Simulation summary

PBEsol gives a (100) slab of Ga₂CuPdCa (space group I4̄m2, No. 119) (6.4 Å film) a surface energy γ of 1.1 J/m2.
LDA predicts that a (112̄0) slab of Bi₂CaO₆ (space group P3̄1m, No. 162) (11.1 Å film) has an IP of 7.4 eV.
r2SCAN predicts that a neutral Ca-on-Sr antisite in Sr3CaO4 (space group Pm-3m) (32-atom cell, from the pure elements) has a formation enthalpy of -0.4 eV.
HSE12s gives ScCaSb (space group P4/nmm, No. 129) an average DOS within approximately ±0.4 eV of the Fermi level of 0.529 states/eV per atom.
r2SCAN gives a (100) slab of ordered In₀.₂Al₀.₈P (space group I4̄, No. 82) (17.5 Å film) a surface energy γ of 1.7 J/m2.
HSE06 gives a neutral vanadium-on-Ti antisite in TaTiVO₆ (space group P4₂nm, No. 102) (36-atom cell) a total magnetization of the cell of 9 Bohr magnetons and a highest spin magnetic moment among all atomic sites of 1.636 Bohr magnetons.
DD-RSH-CAM gives Bi₂CuCsS₄ (space group Cmcm, No. 63) a calculated maximum bandgap in the neighbourhood of the Fermi energy of 1.281 eV and a calculated energy of the lowest unoccupied state relative to the highest occupied state of 1.281 eV.
r2SCAN predicts that an As-for-Pt substitution in L12 Pt₃Ti (space group Pm3̄m, No. 221) (1 in 24) has a substitution energy E_sub of 2.7 eV.